Calculated properties

RhCl(PF₃)₂* on O-precovered Rh(111), 5.1 O nm⁻², cell cross-section 1.57 nm^2 by RPBE//rev-vdW-DF2 (remark: the same calculation in rev-vdW-DF2 missed its lab check on clean surfaces; it may split as it lands) -> ΔΔE_ads vs. clean surface (positive = weaker binding) 0.68 eV
Al(CH3)2Cl adsorbed on Al-terminated RuAl(100) precovered with 13.0 F per nm², 1.07 nm² cell by r2SCAN+rVV10//rev-vdW-DF2 (remark: the same calculation in rev-vdW-DF2 missed its lab check on clean surfaces; the surface itself rearranges; the layer rearranges into a higher form than its reference, and a lower one may exist; an adsorbed state may be short-lived; it binds differently on the clean surface) -> ΔΔE_ads vs. clean surface (positive = weaker binding) 0.20 eV
chd adsorbed on Ru(0001) precovered with 0.6 cymene per nm², 1.59 nm² cell, chd: 1,3-cyclohexadiene, cymene: p-cymene by RPBE//rev-vdW-DF2 (remark: the same calculation in rev-vdW-DF2 missed its lab check on clean surfaces; the clean surface's cell may differ in width) -> ΔΔE_ads vs. clean surface (positive = weaker binding) 0.37 eV
CH3 adsorbed on Mo(110) precovered with 1.7 C6H6 per nm², 1.75 nm² cell by RPBE//rev-vdW-DF2 (remark: the same calculation in rev-vdW-DF2 missed its lab check on clean surfaces; the clean surface's cell may differ in width) -> ΔΔE_ads vs. clean surface (positive = weaker binding) 0.20 eV
Ni(dmap)2 adsorbed on Ni/Si-terminated NiSi(111) precovered with 13.0 Si per nm², 1.54 nm² cell, dmap: 1-dimethylamino-2-propoxide by optB88-vdW//rev-vdW-DF2 (remark: the same calculation in rev-vdW-DF2 missed its lab check on clean surfaces; an adsorbed state may be short-lived; the search may have missed a lower arrangement of the layer; the clean surface was searched harder than the layer; it binds differently on the clean surface) -> ΔΔE_ads vs. clean surface (positive = weaker binding) 2.87 eV
TiBr4 adsorbed on Al-terminated Al3Ti(110) precovered with 17.1 H per nm², 1.4 nm² cell by r2SCAN+rVV10//rev-vdW-DF2 (remark: the same calculation in rev-vdW-DF2 missed its lab check on clean surfaces; may include the slab's own magnetism; the program warned about an electronic state; the search may have missed a lower arrangement of the layer; it binds differently on the clean surface) -> ΔΔE_ads vs. clean surface (positive = weaker binding) 0.83 eV
MoI₄ on the Si-terminated (112) surface of tetragonal MoSi₂ bearing 4.0 N(CH₃)₂ species per nm², cell cross-section 1.24 nm^2 by r2SCAN+rVV10//rev-vdW-DF2 (remark: the same calculation in rev-vdW-DF2 missed its lab check on clean surfaces; it may split as it lands; an adsorbed state may be short-lived; it binds differently on the clean surface) -> ΔΔE_ads vs. clean surface (positive = weaker binding) 2.73 eV
Ni(CO)4 adsorbed on Ni-terminated δ-Ni2Si(100) (axes b < a < c) precovered with 13.4 Si per nm², 1.05 nm² cell by rev-vdW-DF2 (remark: this method missed its lab check on clean surfaces; the surface itself rearranges; an adsorbed state may be short-lived; it may split as it lands) -> ΔΔE_ads vs. clean surface (positive = weaker binding) 0.93 eV
Cu(dmap)2 adsorbed on Al-terminated θ-CuAl2(001) precovered with 15.9 Al per nm², 1.83 nm² cell, dmap: 1-dimethylamino-2-propoxide by optB88-vdW//rev-vdW-DF2 (remark: the same calculation in rev-vdW-DF2 missed its lab check on clean surfaces; an adsorbed state may be short-lived; a bond is so stretched that an adsorbate may be little more than its pieces; the clean surface was searched harder than the layer; it binds differently on the clean surface) -> ΔΔE_ads vs. clean surface (positive = weaker binding) 0.41 eV
H adatom on Ir(211) with 2.2 MeCp per nm² preadsorbed, cell cross-section 1.82 nm^2 by r2SCAN+rVV10//rev-vdW-DF2 (remark: the same calculation in rev-vdW-DF2 missed its lab check on clean surfaces; the clean surface's cell may differ in width) -> ΔΔE_ads vs. clean surface (positive = weaker binding) 0.24 eV
AlH3(N(CH3)3) adsorbed on Al/Co-terminated CoAl(110) precovered with 6.6 Cl per nm², 0.91 nm² cell by rev-vdW-DF2 (remark: this method missed its lab check on clean surfaces; the layer rearranges into a higher form than its reference, and a lower one may exist; it may split as it lands) -> ΔΔE_ads vs. clean surface (positive = weaker binding) 0.69 eV
SiHCl₂ on the Si-terminated (112) surface of tetragonal WSi₂ bearing 4.8 CH₃ species per nm², cell cross-section 1.24 nm^2 by r2SCAN+rVV10//rev-vdW-DF2 (remark: the same calculation in rev-vdW-DF2 missed its lab check on clean surfaces; the surface itself rearranges; the layer rearranges into a higher form than its reference, and a lower one may exist; an adsorbed state may be short-lived) -> ΔΔE_ads vs. clean surface (positive = weaker binding) 0.89 eV
ScI₃ adsorbed on the CH₃-precovered (8.6 nm⁻²), Al/Sc-terminated Al₃Sc(111) surface, cell cross-section 1.16 nm^2 by r2SCAN+rVV10//rev-vdW-DF2 (remark: the same calculation in rev-vdW-DF2 missed its lab check on clean surfaces; it binds differently on the clean surface) -> ΔΔE_ads vs. clean surface (positive = weaker binding) 2.16 eV
RhCl(CO)2 adsorbed on Si-terminated MnP-type RhSi(011) (axes b < a < c) precovered with 3.8 N(CH3)2 per nm², 1.58 nm² cell by optB88-vdW//rev-vdW-DF2 (remark: the same calculation in rev-vdW-DF2 missed its lab check on clean surfaces; it may split as it lands) -> ΔΔE_ads vs. clean surface (positive = weaker binding) 0.11 eV
TiCpCl3 adsorbed on Si-terminated C54-TiSi2(111) precovered with 3.3 (Cp) per nm², cell cross-section 1.82 nm^2 by r2SCAN+rVV10//rev-vdW-DF2 (remark: the same calculation in rev-vdW-DF2 missed its lab check on clean surfaces; the clean surface's cell may differ in width) -> ΔΔE_ads vs. clean surface (positive = weaker binding) -0.07 eV
SiH₃SiHSiH₃* on CsCl-structured RuSi(110), Ru/Si-terminated, precovered with 12.3 O nm⁻², cell cross-section 0.97 nm^2 by r2SCAN+rVV10//rev-vdW-DF2 (remark: the same calculation in rev-vdW-DF2 missed its lab check on clean surfaces; the surface itself rearranges; the layer rearranges into a lower form than its reference; a bond is so stretched that an adsorbate may be little more than its pieces; an adsorbed state may be short-lived; the search may have missed a lower arrangement of the layer; may include a further rebuilding of the surface; the clean surface was searched harder than the layer) -> ΔΔE_ads vs. clean surface (positive = weaker binding) 2.56 eV